First-principles data

Formula & System & Method & Remark & Core-level Hf 4f7/2 binding energy (from the vacuum level of the adsorbate-free surface, calibrated to one measured line) [eV] \\
\hline
hydroxylated monoclinic HfO2(-111), with 2.3 terminal OH and 2.3 bridging OH per nm² & surface Hf atom (bonded to 6 O, and to O of the adsorbate; 1.9 Å below the adsorbate-free surface's top heavy atom; one of 2 alike) beside intact adsorbed tricarbonyl(1,3-cyclohexadiene)ruthenium, coverage 0.76 per nm² & r2SCAN ΔSCF on r2SCAN+rVV10 geometries & its lab check passed, but had no case like this; its calibration, in a metal, may not carry over; less sure for a transition metal in a compound & 21.53 \\